Cd$_6$BeNiCr$_{16}$S$_{32}$ in #8, (0 0 1) facet by r2SCAN meta-GGA (remark: may be polar) => E$_{surf}$ 0.99 J m⁻²
Co$_2$B in #140, (1 0 1) facet by r2SCAN meta-GGA => E$_{surf}$ 2.79 J m⁻²
FePt$_2$Cu in #139, (2 1 3) facet by r2SCAN meta-GGA => E$_{surf}$ 2.12 J m⁻²
TiNbFe4Sn2 in P4/mmm, (103) surface by r2SCAN meta-GGA => E$_{surf}$ 1.69 J m⁻²
FeRhIn$_6$ in #31, (1 1 1) facet by DFT (PBEsol) => E$_{surf}$ 0.96 J m⁻²
Th$_3$Fe$_{14}$Be in #189, (10$\bar{1}$0) facet by r2SCAN meta-GGA => E$_{surf}$ 1.92 J m⁻²
Ag$_2$MgSnS$_4$ in #111, (0 0 1) facet by r2SCAN meta-GGA (remark: may be polar) => E$_{surf}$ 1.10 J m⁻²
Mg5Si2O8F2 in P21/c, (10-2) surface by r2SCAN meta-GGA => E$_{surf}$ 1.29 J m⁻²